Calculated properties

When P on Si's site next to a vacancy of O in α-quartz SiO2 (P3221) (charge +1, C1 symmetry, local vibrational mode: the only one, mainly a stretch of O-P, in a phonon gap) is calculated with r²SCAN (remark: its lab check passed, but had no case like this), the change in harmonic vibrational frequency on ¹⁸O labelling of one ¹⁶O lying 1.56 Å from the P of the defect is -29.3 cm-1.
When an Al atom (bonded to 2 C and Cl, and to Co of the surface) of intact adsorbed AlMe2Cl on adsorbate-free (111) surface of CoSi2 with Si/Co/Si as its top three atomic layers (areal coverage of 0.91 per square nanometer) is calculated with PBEsol ΔSCF on r²SCAN+rVV10 geometries (remark: its lab check passed, but had no case like this; its calibration, in a metal, may not carry over; at best metastable, as a reacted form is lower), the Al 2p3/2 binding energy (referenced to the Fermi level, calibrated to one measured line) is 72.50 eV.
When the reaction O-H* + Ti(OiPr)4 → O-Ti(OiPr)3* + iPrOH (first ligand exchange) on hydroxylated m-ZrO2(001) (7.5 bridging OH nm⁻²) (in-plane supercell area 1.07 nm²) is calculated with r²SCAN+rVV10 (remark: crowded by its periodic images), the ZPE(TS) − ZPE(adsorbed state) is -0.07 eV and the zero-point vibrational energy (ZPVE) correction to the TS energy, relative to the separated reactants is -0.07 eV.
When the removal of one surface atom as WF6(g) on initially bare W(110), after adsorbing 28.3 F per nm² (0.85 nm² cell) is calculated with rev-vdW-DF2//r²SCAN+rVV10 (remark: not checked against measurements; a rebuilt layer, which a real surface needn't reach; an upper bound), the removal energy of the most easily removed site found, with surface species providing any ligands is 0.10 eV.
We ran HSE06 on r²SCAN+rVV10 geometries on polar orthorhombic (Pca21) ZrO2 with Sc on 6.25% of the cation sites and compensating vacancies on 1.56% of the O sites (uniform switching through the tetragonal structure, (001) film, ε_biax = -2%, one quasirandom Zr30Sc2O63 cell) and found that its calculated energy band gap (at the transition state) is 5.4 eV.
We ran DD-RSH-CAM on Ga incorporated on the In sublattice (Ga_In) in ordered In0.125Al0.875N (Cm) (atomically ordered alloy) and found that its only stable charge state is 0.00 e.
We ran r²SCAN+rVV10 on rock salt-type AlN:Cr (41.7% of cations) (zero pressure, one Al28Cr20N48 SQS) (remark: this method missed its lab check; an electronic state is unsure; a structure has almost no gap, so the k-mesh may be too coarse; sensitive to the k-mesh or electronic state) and found that its E − E_wz is -198.0 meV per formula unit.
We ran r²SCAN on HSE06 geometries on Sb incorporated on the N sublattice (Sb_N) in β-trisilicon tetranitride (P63/m) (charge +1, spin 1/2, on the N site with 3 Si at a mean 1.74 Å, about Cs symmetry, nucleus: Si with 4 N at 1.72 to 1.74 Å, 4.17 Å from the atom with the most spin, mean of 2 alike) (remark: this charge is never the stable one; the isotropic part lacks core polarization) and found that its A_iso(²⁹Si) is -10.6 MHz and its b(²⁹Si) (A∥ = a + 2b) is -1.06 MHz.